First-principles data

Zr4C3N [R-3m] | r²SCAN | ρ: 6.70 g/cm3 | energy relative to the most stable decomposition products: 7 meV/atom | atomisation energy per atom: 7.58 eV per atom | density of states at the Fermi level: 0.14 per eV per atom
Rh2FeIn [P4/mmm] | r²SCAN | ρ: 10.49 g/cm3 | energy relative to the most stable decomposition products: 50 meV/atom | atomisation energy per atom: 4.81 eV per atom | density of states at the Fermi level: 0.35 per eV per atom
ZrTiMn4 [F-43m], no spin | r²SCAN | ρ: 7.51 g/cm3 | atomisation energy per atom: 3.77 eV per atom | density of states at the Fermi level: 1.801 per eV per atom
Hf3N4 [C2/m] | r²SCAN | ρ: 11.77 g/cm3 | atomisation energy per atom: 7.31 eV per atom [experiment: Hf3N4 (cubic (c-Hf3N4), I-43d): density 13.06 g/cm³]
CoSb2Te5 [C2/m] | r2SCAN+rVV10 | ρ: 6.72 g/cm3 | energy relative to the most stable decomposition products: 111 meV/atom | atomisation energy per atom: 2.93 eV per atom | density of states at the Fermi level: 0.34 per eV per atom
TbZrVO6 [P2/c], no spin | r²SCAN | ρ: 5.35 g/cm3
NaCaYTe3 [P3m1] | r²SCAN | ρ: 4.56 g/cm3 | energy relative to the most stable decomposition products: 53 meV/atom | atomisation energy per atom: 4.00 eV per atom
Sc2IrO6 [P-31m] | r²SCAN | ρ: 6.23 g/cm3 | energy relative to the most stable decomposition products: 142 meV/atom | atomisation energy per atom: 5.90 eV per atom